## Mo(110) slab with a p(2×1) array of O adatoms in threefold-coordinated hollows (½ monolayer), Ru atom (bonded to 8 C) of intact adsorbed RuCpEt(CO)2, coverage 0.89 per nm²
r2SCAN+rVV10 results
smallest bond length d(Ru–C): 1.89 angstrom
longest Ru–C bond length: 2.34 angstrom
height z (z = 0 at the top heavy atom of the adsorbate-free surface): 1.8 angstrom

## Ru(0001)-(2×2) with 0.25 ML of O in hcp sites, Ru atom (in C8H10O2Ru; bonded to 6 C, and to 2 Ru of the surface) of the adsorbed product of the step Ru(dmbd)(CO)3 → Ru(dmbd)(CO)2* + CO* (dmbd = 2,3-dimethylbutadiene), coverage 0.99 per nm²
r2SCAN+rVV10 results
remark: the product may have lower forms
smallest bond length d(Ru–C): 1.91 angstrom
longest Ru–C bond length: 2.23 angstrom
shortest bond length Ru-Ru (to the surface): 2.68 Å
longest bond length Ru-Ru (to the surface): 2.69 Å
height z (z = 0 at the top heavy atom of the adsorbate-free surface): 1.2 angstrom